First-principles data

Within LDA, Rb2AgTlI4 (P2/m) is found to have a volume of 37.8 Å³ per atom. Within PET-OMAD-S (machine-learned potential), Ag2Cu2CaBa (P-3m1) is found to have a bulk modulus of 46 GPa. PtIr5 (Cmmm) ((001) biaxial strain, ε = -1%) was studied in PBEsol, where its lowest optical phonon at the zone centre (negative if imaginary) equals 115.0 cm⁻¹. Within PBEsol, Ca2BrF3 (Pn-3m) is found to have a volume of 18.1 Å³ per atom. Within WC, PdMg2O4 (Cmmm) is found to have a volume of 11.1 Å³ per atom. AlCdAsSe (R3m) ((0001) biaxial strain, ε = -3%) was studied in r2SCAN, where its lattice constant a equals 3.997 Å, its lattice constant c equals 21.13 Å, its density equals 4.998 g/cm³, its mean distance to the nearest neighbour equals 2.461 Å, its shortest distance from Se to its first shell of neighbours equals 2.411 Å and its longest distance from Se to its first shell of neighbours equals 2.631 Å. Within r2SCAN, magnesium orthogermanate (Imma) (at 16 GPa) is found to have a static dielectric constant of 7.3. NbFePbSrO6 (F-43m) was studied in r2SCAN (remark: not the ground state; without LO-TO splitting), where its highest zone-center phonon frequency equals 826 cm⁻¹. La3TeS2 (P-3m1) was studied in PBEsol, where its volume equals 27.0 Å³ per atom. Within HISS, CdPb4SSe4 (I-4m2) is found to have a volume of 36.3 Å³ per atom. Within MACE-MPA-0 (machine-learned potential), YLa3O (Pm-3m) is found to have a longitudinal speed of sound in a polycrystal of 3.933 km/s, a transverse speed of sound in a polycrystal of 2.244 km/s and an elastic Debye temperature of 244.8 K. CuRuBa2N (P4/mmm) was studied in HSE06, where its density of states within about 0.2 eV of the Fermi level equals 0.273 states/eV per atom.